Calculated properties

compound	space group	case	functional	ΔE vs. the undeformed cell [meV per atom]	applied uniaxial stress (σ > 0 for tension) [GPa]
MgZn3O4	Cmmm	-2.4% uniaxial strain along [100]	vdW-DF-cx	3.733	-5.737